| formula | symmetry | system | method | result |
|---|---|---|---|---|
| SiSn | Cm | (010)-oriented surface, 8.4 Å film, hydrogen-capped | DFT (r2SCAN) | ionisation energy 4.70 eV |
| tungsten disulfide | - | neutral point defect W_S in a sheet, 36-atom cell, S-rich | PET-OMat-S (machine-learned potential) | energy of formation 8.66 eV |
| SnPt₂S₂Se₄ | - | freestanding sheet | DFT (LDA) | E_vac − E_CBM 4.48 eV |
| NbW₂Mo₂ | Cm | - | DFT (r2SCAN) | N(E) within ~0.2 eV of EF 0.434 states/eV per atom |